Computed values

| formula | space group | system | functional | remark | result |
|---|---|---|---|---|---|
| Cl-terminated Si(100)-(2×1) (one Cl per dimer atom) | - | etch step (*O)(*Si)(*SiCl)SiCl + Cl2(g) → (*O)(*Si)SiCl2 + *SiCl2 (Cl2 breaking the Si-Si dimer bond; O inserted in one of its back bonds), periodic slab with a lateral area of 1.18 nm² | HSE06-D3(BJ)//r²SCAN+rVV10 | not checked against measurements; the molecule's second half may instead land elsewhere or escape | product energy relative to the separated reactants -2.28 eV |
| zinc-blende InP | F4̄3m | zirconium atom occupying an indium lattice site, charge state +1, free-carrier scattering neglected, defect concentration 1 × 10²⁰ cm⁻³ | HSE06 (partly with r²SCAN force constants) + T-matrix and Boltzmann transport | the same calculation in r2SCAN missed its lab check on dopants that give free carriers; the defect's scattering is probably a little low | relative decrease in lattice thermal conductivity κL at 300 K 54 %; 1/κ_defective − 1/κ_pristine at 300 K 16 m K/kW |
| amorphous InGaZnO4 (cooled at 3 K/ps) | - | O atom (bonded to 1 In, 1 Ga and 1 Zn; 3.04 Å from the defect) at interstitial H (charge -1; as H on metal; nearest metals In at 1.8 Å, Zn at 1.9 Å, Zn at 2.1 Å, Zn at 2.3 Å and In at 3.2 Å) | r²SCAN | such values missed their lab check; a learned potential made the glass; usually not the lowest form at this charge; includes a lasting rearrangement of the glass | ¹⁷O quadrupolar coupling constant C_Q 4.78 MHz; asymmetry parameter of the nuclear quadrupole interaction 0.52 |
| TiN(100) (clean surface) | - | HfCl4 adsorbed, lateral cell area: 1.16 nm² | optB88-vdW//r²SCAN+rVV10 | not checked against measurements | E_ads of the molecule (negative = bound) -3.35 eV |
| NH on Se's site in free-standing monolayer 2H-MoSe2 | - | - | rev-vdW-DF2 | a lower bound, as the guest's own compounds aren't counted; not checked against measurements | neutral formation energy, Mo-rich, with N from N₂ gas and H from H₂ gas -1.02 eV; neutral formation energy, Se-rich, with N from N₂ gas and H from H₂ gas -0.09 eV |
| isolated neutral Ag–Cs diatomic system | - | lowest-energy electronic solution found, vs. two non-interacting atoms | scalar-relativistic PBE0 | not checked against measurements | interatomic potential at 0.35 Å 9395.1 eV; interatomic potential at 0.4 Å 6544.8 eV; interatomic potential at 0.45 Å 4740.1 eV; interatomic potential at 0.5 Å 3509.8 eV; interatomic potential at 0.6 Å 1979.5 eV; interatomic potential at 0.7 Å 1155.5 eV |
| HfO₂ + 9.38 at.% Ce (cation basis), orthorhombic Pbca, antipolar | - | relaxed lattice parameters and positions (zero stress), one Hf₂₉Ce₃O₆₄ SQS, no configurational averaging | HSE06 on r²SCAN+rVV10 geometries | not checked against measurements | highest occupied electronic level measured from that of the polar Pca2_1 structure, with energies lined up at the anions -0.11 eV; conduction-band offset relative to the polar Pca21 phase (anion-aligned) 0.00 eV |
| splitting of an adsorbed H₂ molecule into 2 H adatoms on O-precovered Ru(101̄5), O coverage 11.8 nm⁻² | - | simulation cell of 1.35 nm² in the surface plane | r²SCAN+rVV10//rev-vdW-DF2 | not checked against measurements; the search may have missed a lower arrangement of the layer | ΔE_rxn (species adsorbed separately) 0.20 eV |